formula & space group & case & theory & result \\
\hline
orthorhombic K₂PdF₃Br & Amm2, No. 38 & (010) surface, film thickness 19.8 Å & GAM & CBM depth below vacuum 4.0 eV \\
Sn2Ge3Te5 & Cm & (010) surface, 4.3 Å film & PBEsol & computed band-gap energy 0.4 eV \\